DFT results

Task: estimate the MS2 result for Sr2PdZnSi6 (Cm) (at 15 GPa).
Answer: density of states within about 0.2 eV of the Fermi level 0.202 states/eV per atom

Task: estimate the r2SCAN meta-GGA result for monoclinic WP₂ (+2% biaxial strain in the (100) plane).
Answer: density of states within about 0.2 eV of the Fermi level 0.242 states/eV per atom